Calculated properties

We ran PBEsol on HSE06 geometries on Ni on Zr's site in monoclinic ZrO2 (space group P21/c) (charge -1, spin 1/2, about C1 symmetry, nucleus: O with 3 Zr at 2.13 to 2.39 Å and 1 Ni at 2.19 Å, 2.19 Å from the atom with the most spin) and found that its isotropic ¹⁷O hyperfine coupling a is -9.03 MHz, its axial ¹⁷O hyperfine coupling b (A∥ = a + 2b) is -1.69 MHz, its quadrupole coupling eQVzz/h of ¹⁷O is -3.09 MHz and its net spin on the atom (in its Voronoi cell) is 0.004 electrons.
We ran HSE06 (partly with r2SCAN force constants) + T-matrix and Boltzmann transport on P in an interstitial position in alpha-aluminum oxide (space group R-3c) (charge -1, no free-carrier scattering, 1e20 defects/cm³, averaged over directions) (remark: the same calculation in r2SCAN missed its lab check on dopants that give free carriers; the defect's scattering is probably a little low) and found that its reduction of the lattice thermal conductivity at 300 K is 38 % and its added thermal resistivity at 300 K is 16 m K/kW.
When the transition state for diffusion of N into the Rh(100) surface (the most weakly bound atom of an adsorbed layer of 10.4 N atoms/nm² (6 per cell), with the others left on the surface, between its most stable site up to 2.15 Å deep and that 2.15 to 4.3 Å deep) is calculated with rev-vdW-DF2 (remark: a whole plane shifted sideways, so it may depend on the slab's size), the largest displacement of a host atom (in the cell, from all its N atoms together) is 1.26 Å and the strain energy of the host lattice (in the cell, from all its N atoms together) is 5.15 eV.
When a substitutional Ag impurity at the Mg site in MgZnSe2 (space group P-4m2) (an ordered alloy) is calculated with HSE06 (remark: a lower state may be missing), the emission width at 300 K (electron capture at charge 0) is 0.29 eV.
When Ti diffusion along the coincidence interface of Mo(001) with TiN(001) (matched at 8:9 surface cells, rotated by 45°, TiN strained by -0.7% and -0.7%) is calculated with PBEsol (remark: the same calculation in r2SCAN missed its lab check; an idealized interface), the energy of the substitutional Ti above the most stable state of Ti there is 0.00 eV, the energy of the pair of substitutional Ti and a vacancy on Mo sites above the most stable state of Ti there is 0.61 eV and the energy of the Ti interstitial or interstitialcy above the most stable state of Ti there is 1.79 eV.
We ran r2SCAN+rVV10 on the reaction H* + H* → H2(g) (recombinative desorption) at two bonded surface atoms (Ga-H and P-H) on GaP(110) slab, otherwise clean (1.25 nm² cell) and found that its zero-point correction to the activation barrier is -0.10 eV and its zero-point correction to the reaction energy (to the separated products) is -0.14 eV.
When the gas-phase dissociative ionization e⁻ + ZrH(NHMe)3 → ZrH(NHMe)2⁺ + NHMe + 2 e⁻ is calculated with CCSD(T)//ωB97X-D3(BJ) (remark: not checked against measurements), the thermochemical threshold energy at 0 K is 10.11 eV.
We ran r2SCAN+rVV10 on the reaction Sn-O + H2O → Sn-OH + H-O of one molecule with one Sn-O bond in a-ZnSnO3 (at one 2.29 Å bond picked for a low product, with the attacked Sn bonded to 6 O, and the leaving O to 2 Zn and 2 Sn at angles of 97°, 102° and 133° to the bond, with the molecule beside it, before it reacts) (remark: a learned potential made the glass) and found that its distance from the attacked Sn to the leaving O is 2.21 Å, its distance from the attacked Sn to the molecule's O is 2.50 Å, its distance from the molecule's O to the transferred H is 0.99 Å and its distance from the leaving O to the transferred H is 3.36 Å.
When Pca2_1 Hf0.5Zr0.5O2:(Gd,Si) with 12.5% Gd and 6.25% Si on the cation sublattice and 3.12% charge-compensating V_O on the O sublattice (stress-free, one quasi-random Hf13Zr13Gd4Si2O62 cell, single domain, axis 1 the long one and 3 along the polarization as counted from fluorite) is calculated with HSE06 (remark: not checked against measurements; the polar phase is strongly distorted; a more distorted form of the stress-free polar phase is lower), the piezoelectric constant e33 is -1.56 C/m², the piezoelectric constant e31 is -2.04 C/m², the piezoelectric constant e32 is -1.29 C/m², the piezoelectric constant e15 is -0.05 C/m² and the piezoelectric constant e24 is 0.43 C/m².
When an O atom (bonded to 3 In and 1 Ga; to 2 In and 1 Ga without the defect; 3.79 Å from the defect) at an O vacancy holding one H (charge +1; as H on metal; the missing O was bonded to 3 In and 1 Ga; nearest metals In at 2.1 Å, Ga at 2.2 Å, In at 2.2 Å, In at 2.5 Å and In at 3.4 Å) in amorphous indium-gallium oxide (3:1 In:Ga) is calculated with r²SCAN (remark: such values missed their lab check; a learned potential made the glass; the sign means little, as η is near 1), the quadrupole coupling C_Q of ¹⁷O is -3.39 MHz and the field-gradient asymmetry η is 0.91.
When the reaction N-Ta(NMe2)4* + H → N-Ta(NMe2)3(NMeCH2)* + H2 (hydrogen abstraction by a radical; following N-H* + Ta(NMe2)5 → N-Ta(NMe2)4* + HNMe2; the grafted Ta is bonded to one N of the surface) on θ-TaN(0001), with a full layer of NH in the places of the next N (0.89 nm² cell) is calculated with r2SCAN+rVV10 (remark: not checked against measurements; its electronic state is in doubt), the adsorption energy before reaction (negative if bound) is -0.13 eV, the reaction energy (from the separated reactants to the separated products) is -0.84 eV, the reaction energy (from the separated reactants to the adsorbed products, before desorption) is -0.90 eV and the desorption energy of the gaseous product is 0.06 eV.
We ran ωB97M-V//ωB97X-D3(BJ) on the gas-phase ligand exchange TiH(CH3)Cp2 + SiH4 → TiH2Cp2 + SiH3CH3 (remark: not checked against measurements) and found that its reaction enthalpy at 298 K is -28.5 kJ/mol, its Gibbs energy of reaction at 100 °C and 1 bar is -31.6 kJ/mol, its Gibbs energy of reaction at 200 °C and 1 bar is -32.4 kJ/mol, its Gibbs energy of reaction at 300 °C and 1 bar is -33.1 kJ/mol and its Gibbs energy of reaction at 400 °C and 1 bar is -33.8 kJ/mol.